First-principles data

Crystal & Symmetry & Case & Theory & Remark & Result \\
\hline
cubic Nb$_6$MnAl & Pm$\bar{3}$, cubic & Mn$_{\mathrm{Al}}^{0}$ defect, periodic cell with 32 atoms & PBEsol & - & DOS near E$_F$ (about ±0.4 eV) 0.879 states/eV per atom \\
CsAgSnCl6 & P312 & - & LDA & doubtful & harmonic average of the effective mass of holes over crystal directions 4.777 m_e \\
BaSr$_2$Zn & - & (110)-oriented film, thickness t ≈ 8 Å (ordered-cell indices), Ca substitution at the outermost Ba sites & optB88-vdW & - & computed band gap 0.00 eV \\
monoclinic RbHgF$_2$Br & P2$_1$/m, monoclinic & - & PET-MAD-S 1.6 (machine-learned potential) & - & V/N 25.6 Å^3/atom \\
tetragonal Pd$_5$Au$_4$Bi & P4/mmm, tetragonal & (110) surface, 9.5 Å thick film & MS-B86bl & - & work function Φ 4.79 eV \\
monoclinic TiHf$_2$TaSe$_8$ & P2/m, monoclinic & Te$_{\mathrm{Se}}$ defect (site 2 of 4), 1 out of 16 & HSE06+D3(BJ) & doubtful: it includes the strain energy of another functional's geometry & substitution energy 0.67 eV \\
clinopyroxene CaZnGe$_2$O$_6$ & C2/c, monoclinic & (001) surface, 10.5 Å thick film & LDA & - & IP 6.50 eV \\
trigonal CsZnInCl$_6$ & P312, trigonal & (11$\bar{2}$0) surface, 12.9 Å thick film & LDA & - & IP 7.47 eV \\
monoclinic Mn$_2$Co$_8$Al$_5$In & P2/m, monoclinic & - & r²SCAN & - & D$_{calc}$ 7.240 g/cm3; ⟨d$_{NN}$⟩ 2.441 Å; a-axis lattice constant 7.055 Å; cell parameter along the b axis 4.050 Å; unit-cell edge length c 7.082 Å; lattice angle β of the conventional cell 109.6 ° \\
orthorhombic Ga$_3$AlP$_2$Sb$_2$ & Pmm2, orthorhombic & Hg$_{\mathrm{Ga}}$ defect (site 2 of 3), doped with 8.33% mercury & HSE06 & - & computed max. energy gap near E$_F$ 0.459 eV; computed E$_{gap}$ (HOMO-LUMO) 0.000 eV \\
rhombohedral Zr$_2$Ti$_2$C$_3$N & R$\bar{3}$m, rhombohedral & (11$\bar{2}$0) surface, 4.7 Å thick film & LDA & doubtful: it includes the strain energy of another functional's geometry & surface formation energy 3.67 J m-2 \\
triclinic Ta$_3$W$_2$Mo$_2$ & P$\bar{1}$, triclinic & - & PBEsol & - & DOS near E$_F$ (about ±0.2 eV) 0.568 states/eV per atom \\
orthorhombic PtSnTe & Pca2$_1$, orthorhombic & (100) surface, 6.5 Å thick film & optB88-vdW & - & DOS near E$_F$ (about ±0.2 eV) 0.280 states/eV per atom \\
YInSe2 & R3m & - & r²SCAN & - & V/N 28.8 Å^3/atom \\
trigonal Ge$_2$BiInTe$_5$ & P3m1, trigonal & Ge$_{\mathrm{In}}^{0}$ defect, pure-element reservoirs, 36-atom supercell & LDA & - & formation enthalpy 0.36 eV \\
rhombohedral Hf$_5$TiNbN$_7$ & R3m, rhombohedral & Sn$_{\mathrm{Hf}}$ defect (site 4 of 5), doped with 6.67% tin & r²SCAN & - & DOS near E$_F$ (about ±0.4 eV) 0.314 states/eV per atom \\